Calculated properties

Crystal, Symmetry, System, Theory, Result
TaVO5, P2_1/m, -3% uniaxial strain parallel to [100], DFT-r2SCAN, longest center-to-vertex distance in the Ta coordination polyhedron 2.245 angstrom; avg. transverse strain εT 0.434 %
TaW, Cmme, under biaxial strain of +0.5% in the (100) plane, DFT-r2SCAN, longest center-to-vertex distance in the Ta coordination polyhedron 3.331 angstrom; strain perpendicular to the (100) plane -0.505 %
TaTi3Si4, Pmmm, at 4.5 GPa, DFT-r2SCAN, longest center-to-vertex distance in the Ta coordination polyhedron 2.861 angstrom; volumetric change -2.986 %
TaNbN2, Pmma, -0.5% uniaxial strain parallel to [010], DFT-r2SCAN, longest center-to-vertex distance in the Ta coordination polyhedron 2.211 angstrom; avg. transverse strain εT 0.125 %
ZrTaC2, Pmm2, +0.5% biaxial strain in the (010) plane, DFT-PBE, longest center-to-vertex distance in the Ta coordination polyhedron 2.293 angstrom; strain perpendicular to the (010) plane -0.268 %
TaNbP2, Pmm2, -, DFT-PBE, longest center-to-vertex distance in the Ta coordination polyhedron 2.545 angstrom
HfTa2C3, Immm, under biaxial strain of -1% in the (001) plane, DFT (LDA), longest center-to-vertex distance in the Ta coordination polyhedron 2.216 angstrom; strain perpendicular to the (001) plane 0.573 %
Ta2NbN3, Cm, under biaxial strain of -2% in the (001) plane, DFT-PBEsol, longest center-to-vertex distance in the Ta coordination polyhedron 2.241 angstrom; strain perpendicular to the (001) plane 1.205 %
La3TaO7, Cmmm, under biaxial strain of +1% in the (001) plane, DFT-PBE, longest center-to-vertex distance in the Ta coordination polyhedron 2.031 angstrom; strain perpendicular to the (001) plane -0.585 %
ZrTa2N3, C2/m, -0.75% uniaxial strain parallel to [001], DFT-PBE, longest center-to-vertex distance in the Ta coordination polyhedron 2.257 angstrom; avg. transverse strain εT 0.237 %
ZrTa2Nb3N6, C2/m, pressurized to 4 GPa, DFT-PBE, longest center-to-vertex distance in the Ta coordination polyhedron 2.190 angstrom; volumetric change -1.451 %
CuTaS3, Pnma, under biaxial strain of +1% in the (001) plane, DFT-PBEsol, longest center-to-vertex distance in the Ta coordination polyhedron 2.764 angstrom; strain perpendicular to the (001) plane -0.791 %
TaNb3N4, Pmm2, under biaxial strain of +1.5% in the (001) plane, DFT-PBEsol, longest center-to-vertex distance in the Ta coordination polyhedron 2.234 angstrom; strain perpendicular to the (001) plane -0.903 %
TaNbRu5Co, Immm, +3% uniaxial strain parallel to [100], DFT-PBE, longest center-to-vertex distance in the Ta coordination polyhedron 2.812 angstrom; avg. transverse strain εT -0.845 %
AlTaO4, Pbcn, -1% uniaxial strain along [010], DFT-PBEsol, longest center-to-vertex distance in the Ta coordination polyhedron 2.069 angstrom; avg. transverse strain εT 0.295 %
NiTa2O6, P-1, -, DFT-PBEsol, longest center-to-vertex distance in the Ta coordination polyhedron 2.295 angstrom